HSE06-D3(BJ)//r²SCAN+rVV10 run on solid ZrF4 (space group C2/c), etch reaction ZrF4(s) + 3 Hacac(g) → ZrF(acac)3(g) + 3 HF(g) (remark: only r2SCAN+rVV10 has a lab check's verdict) finished: overall energy of reaction per atom etched = 2.15 eV
RPBE//rev-vdW-DF2 run on Ru(CH2CHCH2)2_ads on ruthenium (0001) (remark: the same calculation in rev-vdW-DF2 missed its lab check) finished: formation energy referenced to solid Ru and gas-phase CH4 and H2 = 7.35 eV
ωB97M-V//r²SCAN+rVV10 run on fluorinated m-HfO2(-111) with 18.3 F/nm², ligand transfer F* + HCl → Cl* + HF, which hands Cl to a top Hf atom (originally bonded to 5 F and 3 O), surface unit cell of 1.31 nm² (remark: not checked against measurements; the ligand ends on another atom; the starting site has a lower form; the surface is metastable, as it has a lower form) finished: E_rxn, isolated reactants to isolated products = 0.41 eV
r²SCAN ΔSCF on r²SCAN+rVV10 geometries run on bare Si(100) in the p(2×2) buckled-dimer reconstruction, I atom (bonded to Hf; one of 2 alike) of intact adsorbed HfI4, coverage 0.85 × 10¹⁴ cm⁻² (remark: its lab check passed, but had no case like this) finished: EB(I 3d5/2) (adsorbate-free surface E_vac = 0, calibrated to one experimental line) = 624.01 eV
HSE06-D3(BJ)//r²SCAN+rVV10 run on amorphous SiO2 film surface with an areal OH density of 4.1/nm², reaction O-[C2H6ClSi]* + Hf(NMe2)4 → O-Hf(NMe2)3* + [C2H6ClSi]NMe2 (Hf(NMe2)4 = tetrakis(dimethylamido)hafnium) at a full inhibitor layer of dichlorodimethylsilane (bound by SiMe2Cl2 + H* → SiC2H6Cl* + HCl; 2.8 per nm²), less one molecule per cell,, 1.45 nm² surface unit cell (remark: not checked against measurements; from a constrained structure, not a true saddle; one patch of a glass that a learned potential made; the slab has a lower form; the true top may be higher) finished: ETS relative to the separated reactants = 0.03 eV, surface reaction barrier starting from the adsorbed state = 0.93 eV
HSE06 on r²SCAN geometries run on amorphous InGaZnO_x (In/Ga/Zn molar ratio 1/3/6), Ga atom (bonded to 4 O; to 5 O without the defect; 3.73 Å from the defect) at an O vacancy holding one H (charge +1; as H on metal; the missing O was bonded to 2 In, 1 Ga and 1 Zn; nearest metals In at 1.8 Å, Zn at 2.2 Å, Ga at 2.2 Å, In at 2.5 Å and Zn at 3.4 Å) (remark: such values missed their lab check; a learned potential made the glass; includes a lasting rearrangement of the glass) finished: ⁷¹Ga C_Q = 27.0 MHz
r²SCAN run on Sb-doped SiGe (F-43m, 2.2×10²⁰ cm⁻³, 0.926% of Ge sites substituted), ordered alloy supercell, periodic charge-neutral doping, pristine r2SCAN lattice constants (remark: the same calculation in HSE06 missed its lab check) finished: SOC-induced change in the optical effective mass (undoped host, rigid-band approximation, same electron concentration) = -1 %
HSE06 on r²SCAN geometries run on amorphous In2O3, O atom (bonded to 3 In; 2.93 Å from the defect) at interstitial H (charge +1; as a hydroxyl; nearest metals In at 2.6 Å, In at 2.6 Å, In at 2.9 Å, In at 3.0 Å and In at 3.2 Å) (remark: such values missed their lab check; a learned potential made the glass) finished: ¹⁷O NMR quadrupolar coupling parameter C_Q = 5.24 MHz
RPBE + a Boltzmann size-effect model run on tetragonal In (indium) (space group I4/mmm), single-crystalline, specularity parameter p = 0, average over crystal orientations finished: thin-film resistivity at 295 K and 5 nm thickness = 19.1 uOhm cm, thin-film resistivity at 295 K and 10 nm thickness = 15.2 uOhm cm, thin-film resistivity at 295 K and 20 nm thickness = 13.1 uOhm cm, thin-film resistivity at 295 K and 50 nm thickness = 12.0 uOhm cm
HSE06 on r²SCAN geometries run on amorphous InGaZnO4 (a-InGaZnO4), O atom (bonded to 1 In, 1 Ga and 1 Zn; to 2 In, 1 Ga and 1 Zn without the defect; 3.32 Å from the defect) at interstitial H (charge -1; as a hydroxyl; nearest metals Zn at 2.4 Å, Ga at 2.5 Å, Ga at 2.5 Å, In at 2.7 Å and Zn at 3.2 Å) (remark: such values missed their lab check; a learned potential made the glass; metals trap two of the electrons, and in HSE06 such forms are almost never as stable as charge +1; includes a lasting rearrangement of the glass) finished: ¹⁷O NMR quadrupolar coupling parameter C_Q = 5.90 MHz
r²SCAN molecular dynamics run on clean Cu(111) + 4.6 Br/nm², recoil ejection of Br from the surface, 3.613 eV Br recoil perpendicular to and away from the surface, site 0.01 Å below the outermost atom, 3 Br–Cu surface bonds, cell area 0.66 nm², 0 K, one run finished: out-of-plane kinetic energy of the bromine atom at 17.54 fs = 3.08 eV, out-of-plane kinetic energy of the bromine atom at 38.74 fs = 2.18 eV, out-of-plane kinetic energy of the bromine atom at 64.41 fs = 1.43 eV, out-of-plane kinetic energy of the bromine atom at 90.59 fs = 0.98 eV, out-of-plane kinetic energy of the bromine atom at 126.33 fs = 0.66 eV
B3LYP-D4/C-PCM run on fourth transition state in the aqueous cleavage of the Si-O bond of SiF3-OSO2OH (a cluster model of SiO2 in sulfuric acid) by F⁻, 3 further explicit waters, etchant at 1 mol/L, associative path; at this point: Si-O breaks finished: interatomic distance r(Si-O) for the bond to the departing group = 2.168 Å, modulus of the imaginary frequency ωi = 35 1/cm